{"formula": "LiPtCd2", "sg": "No. 225", "xc": "r²SCAN", "volume [Å³/atom]": 17.1}